Simulation summary

DFT (PBE) gives Sr2CuTlO5 [P4/mmm] (on the lattice of Ba2CuTlO5) a mean NN distance of 2.257 Å and a mean Sr-site bond distance (CN = 9) of 2.818 Å. DFT (PBE) gives PbSiO4 [P21] a formation energy from the elements of -1.69 eV per atom.